## Ga5Sb4Bi (R3m)
PET-OMat-S+D3(BJ) (machine-learned potential) results
volume: 29.5 Å³ per atom

## CHfNTi (R3m)
MACE-MPA-0 (machine-learned potential) results
volume: 11.0 Å³ per atom

## FeNiSmSn2 (I-4m2), at 4 GPa
MACE-MPA-0 (machine-learned potential) results
volume: 19.6 Å³ per atom

## Cu10HfSr (P6/mmm), +0.75% biaxial strain in the (10-10) plane
SevenNet-l3i5 (machine-learned potential) results
volume: 14.9 Å³ per atom